First-principles data

water attack on Si(SiH3)3-H (a cluster analogue of silicon) with Si–H bond rupture in aqueous media (2 further explicit waters, in pure water, direct path with no adduct) was studied in ωB97M-V/SMD//B3LYP-D4 (remark: this method missed its lab check), where its Δ‡G at 25 °C (greatest increase from the reactants or any preceding local minimum) equals 157.8 kJ mol⁻¹ and its log10(k_Eyring/s⁻¹) per bond at 25 °C in pure water equals -14.9.
cleavage of the Ge-Ge linkage in the Ge cluster model GeH2(OH)-GeH3 by aqueous F⁻ together with NH4⁺ (3 further explicit waters, etchant at 1 mol/L, its parts already together, associative path) was studied in ωB97M-V/C-PCM//B3LYP-D4 (remark: this method missed its lab check; ωB97M-V's barriers for Ge and SiGe are far above those from measured etch rates), where its Δ‡G at 25 °C (greatest increase from the reactants or any preceding local minimum) equals 118.6 kJ mol⁻¹ and its log10(k_Eyring/s⁻¹) per bond at 25 °C with 1 mol/L pre-associated etchant equals -8.0.
Within r2SCAN-D4/SMD//B3LYP-D4, the aqueous cleavage of the Si-As bond of SiH2(OH)-AsH2 (a cluster model of arsenic-doped silicon) by water (helped by H3PO4) (3 further explicit waters, etchant at 1 mol/L, direct path with no adduct) (remark: this method missed its lab check) is found to have a Δ‡G at 25 °C (greatest increase from the reactants or any preceding local minimum) of 66.8 kJ mol⁻¹ and a log10 k (Eyring, per bond, k in s⁻¹, 25 °C, 1 M etchant) of 1.1.
Within ωB97M-V/C-PCM//B3LYP-D4, the attack by the O atom of aqueous NH2OH on SiO2 (modeled by the Si(OSiH3)F2-OSiH3 cluster) with rupture of the Si–O bond (3 further explicit waters, etchant at 1 mol/L, associative path) (remark: this method missed its lab check) is found to have a Δ‡G at 25 °C (greatest increase from the reactants or any preceding local minimum) of 63.0 kJ mol⁻¹.
the aqueous cleavage of the Si-O bond of Si(CH3)2-O in the ring Si(CH3)2O(SiH2O) (a cluster model of a low-k organosilicate) by water (3 further explicit waters, in pure water, associative path) was studied in ωB97M-V/SMD//B3LYP-D4 (remark: this method missed its lab check), where its Δ‡G at 25 °C (greatest increase from the reactants or any preceding local minimum) equals 52.9 kJ mol⁻¹ and its log10(k_Eyring/s⁻¹) per bond at 25 °C in pure water equals 3.5.
the aqueous oxidation of the Si-Si bond of SiH2-Si on an edge of a ten-atom cage cut from silicon and capped with H, as on a (100) face (a cluster model of silicon) by peracetic acid with HF (3 further explicit waters, etchant at 1 mol/L, its parts already together, multistep oxidation) was studied in ωB97M-V/SMD//B3LYP-D4 (remark: this method missed its lab check), where its Δ‡G at 25 °C (greatest increase from the reactants or any preceding local minimum) equals 120.8 kJ mol⁻¹ and its log10(k_Eyring/s⁻¹) per bond at 25 °C with 1 mol/L pre-associated etchant equals -8.4.
Within DLPNO-CCSD(T)/CBS//B3LYP-D4 plus ωB97M-V/SMD solvation, the Si(SiH3)(OH)2-H cluster (silicon model) with its Si-H bond oxidized by H2O2 and F⁻ in aqueous solution (3 further explicit waters, etchant at 1 mol/L, its parts already together, an alternative to the lowest path found, multistep oxidation) (remark: this method missed its lab check) is found to have a Δ‡G at 25 °C (greatest increase from the reactants or any preceding local minimum) of 90.9 kJ mol⁻¹.
Within LC-ωPBE-D3(BJ)/SMD//B3LYP-D4, the aqueous oxidation of the Ge-Ge bond of Ge(OGeH3)2(GeH3)-GeH3 (a cluster model of germanium under its native oxide) by H2O2 (3 further explicit waters, etchant at 1 mol/L, an alternative to the lowest path found, multistep oxidation) (remark: this method missed its lab check; ωB97M-V's barriers for Ge and SiGe are far above those from measured etch rates) is found to have a Δ‡G at 25 °C (greatest increase from the reactants or any preceding local minimum) of 163.1 kJ mol⁻¹.